clean (111) facet of Cu, inhibitor layer of butanoic acid (bound by nPrCOOH → C4H7O2* + ½ H2), supercell area 1.48 nm², surface density 0.7 molecules per nm² by r2SCAN+rVV10 => mean length of the O-Cu bonds to the surface 1.96 Å, mean Bader charge of a molecule's largest adsorbed fragment -0.66 e, change in the cell's dipole moment from the uninhibited surface (positive if its positive end points outward) 0.33 e Å